DFT results

Crystal	Space group	Method	Remark	Highest Γ-point phonon frequency [cm⁻¹]
barium palladium platinum oxide BaPdPtO6	P312, #149	r2SCAN	without LO-TO splitting	653
Cr3RhN	Pm-3m	r2SCAN	without LO-TO splitting	675
CdSrOS	P63mc, #186	r2SCAN	without LO-TO splitting	540
indium aluminum molybdenum oxide In2AlMoO6	R3, #146	r2SCAN+U	without LO-TO splitting	668